DFT results

Calculations on hexagonal Pt2W4C3 (space group P63/mmc, no. 194) with r2SCAN yield a crystallographic density Dx of 17.63 g cm⁻³, an energy relative to competing phases of 53 meV/atom, a cohesive energy Ec of 7.52 eV per atom and a DOS at EF of 0.37 per eV per atom.

Calculations on monoclinic Fe4MnNSe4 (space group P2/c, no. 13) with r2SCAN yield a crystallographic density Dx of 4.56 g cm⁻³, an energy relative to competing phases of 102 meV/atom and a cohesive energy Ec of 4.04 eV per atom.

With r2SCAN, we obtain for rhombohedral Sr8O9 (space group R-3m, no. 166) a crystallographic density Dx of 4.84 g cm⁻³, an energy relative to competing phases of 71 meV/atom and a cohesive energy Ec of 5.10 eV per atom.

With r2SCAN, we obtain for trigonal Hf4AuTe8 (space group P-3m1, no. 164) a crystallographic density Dx of 8.24 g cm⁻³, an energy relative to competing phases of 97 meV/atom, a cohesive energy Ec of 4.44 eV per atom and a DOS at EF of 0.37 per eV per atom.

With r2SCAN, we obtain for cubic Al16Ni31Hf16Mg (space group I-43m, no. 217) a crystallographic density Dx of 9.58 g cm⁻³, an energy relative to competing phases of 36 meV/atom, a cohesive energy Ec of 5.38 eV per atom and a DOS at EF of 0.68 per eV per atom.

Calculations on LiBaSr6Zn2Ti2N9 (space group P4/nmm) with r2SCAN yield a crystallographic density Dx of 4.59 g cm⁻³, an energy relative to competing phases of 73 meV/atom, a cohesive energy Ec of 4.30 eV per atom and a DOS at EF of 0.10 per eV per atom.

Calculations on Be3N2 (space group R-3c) with r2SCAN yield a crystallographic density Dx of 2.76 g cm⁻³, an energy relative to competing phases of 230 meV/atom and a cohesive energy Ec of 5.18 eV per atom. As measured, Be3N2 (α, Ia-3) has a density of 2.709 g/cm³ (pycnometric).

Calculations on Ni2ZnSi (space group Fm-3m) with r2SCAN yield a crystallographic density Dx of 7.87 g cm⁻³, an energy relative to competing phases of 61 meV/atom, a cohesive energy Ec of 4.21 eV per atom and a DOS at EF of 0.41 per eV per atom.

Calculations on rhombohedral Ta4BSe8 (space group R3m, no. 160) with r2SCAN yield a crystallographic density Dx of 8.54 g cm⁻³, an energy relative to competing phases of 176 meV/atom and a cohesive energy Ec of 5.16 eV per atom.

With r2SCAN, we obtain for cubic ZnIr2Ti (space group Fm-3m, no. 225) a crystallographic density Dx of 14.70 g cm⁻³, an energy relative to competing phases of -114 meV/atom, a cohesive energy Ec of 5.90 eV per atom and a DOS at EF of 0.08 per eV per atom.

Calculations on hexagonal Mg5Si3 (space group P63/m, no. 176) with PBEsol yield a crystallographic density Dx of 2.23 g cm⁻³, an energy relative to competing phases of 37 meV/atom and a DOS at EF of 0.18 per eV per atom.

With r2SCAN, we obtain for trigonal PbGe2O6 (space group P-31m, no. 162) a crystallographic density Dx of 7.67 g cm⁻³ and a cohesive energy Ec of 4.61 eV per atom.

With r2SCAN, we obtain for trigonal MnAs2O6 (space group P-31m, no. 162) a crystallographic density Dx of 5.32 g cm⁻³, an energy relative to competing phases of -15 meV/atom and a cohesive energy Ec of 4.42 eV per atom.

Calculations on fluorite CdF2 with r²SCAN+rVV10 yield a crystallographic density Dx of 6.47 g cm⁻³ and a cohesive energy Ec of 3.56 eV per atom. As measured, it has a density of 6.33 g/cm³ (298 K) and a cohesive energy of 3.322 eV per atom.

Calculations on monoclinic Ga2Nb2GeSi (space group Pm, no. 6) with r2SCAN yield a crystallographic density Dx of 7.44 g cm⁻³, an energy relative to competing phases of 6 meV/atom, a cohesive energy Ec of 4.94 eV per atom and a DOS at EF of 0.22 per eV per atom.

Calculations on CrNbMo2O10 (space group Pmc21) with r²SCAN+U yield a crystallographic density Dx of 3.47 g cm⁻³ and an energy relative to competing phases of 11 meV/atom.

Calculations on B1 ScS with r²SCAN+rVV10 yield a crystallographic density Dx of 3.65 g cm⁻³, an energy relative to competing phases of 14 meV/atom, a cohesive energy Ec of 5.80 eV per atom and a DOS at EF of 0.50 per eV per atom. Measurements on it find a density of 3.66 g/cm³ (x-ray).

With r²SCAN+U+rVV10, we obtain for rhombohedral TlFeCO6Se (space group R-3, no. 148) a crystallographic density Dx of 5.37 g cm⁻³ and an energy relative to competing phases of 28 meV/atom.

Calculations on SnHf2N MAX phase with r2SCAN yield a crystallographic density Dx of 12.24 g cm⁻³, a cohesive energy Ec of 6.28 eV per atom and a DOS at EF of 0.374 per eV per atom.

With r2SCAN, we obtain for rhombohedral MoTi4C5 (space group R-3m, no. 166) a crystallographic density Dx of 5.68 g cm⁻³, an energy relative to competing phases of 48 meV/atom, a cohesive energy Ec of 7.04 eV per atom and a DOS at EF of 0.21 per eV per atom.

Calculations on orthorhombic Ba2PO4I (space group Pbcm, no. 57) with r²SCAN+rVV10 yield a crystallographic density Dx of 5.24 g cm⁻³, an energy relative to competing phases of 13 meV/atom and a cohesive energy Ec of 5.59 eV per atom.

With r2SCAN, we obtain for rutile GeO2 (space group P42/mnm, no. 136) a crystallographic density Dx of 6.19 g cm⁻³, an energy relative to competing phases of -471 meV/atom and a cohesive energy Ec of 4.97 eV per atom. Experiment gives it a density of 6.239 g/cm³ (tetragonal, 298 K) and a cohesive energy of 340.9 kcal/mol (rutile).

With r²SCAN+rVV10, we obtain for Li3Cd28VSe32 (space group R3) a crystallographic density Dx of 5.37 g cm⁻³, an energy relative to competing phases of 30 meV/atom and a cohesive energy Ec of 2.83 eV per atom.

With r2SCAN, we obtain for Fe6Ge2N (space group I4/mmm) a crystallographic density Dx of 7.88 g cm⁻³, an energy relative to competing phases of 85 meV/atom, a cohesive energy Ec of 4.51 eV per atom and a DOS at EF of 0.62 per eV per atom.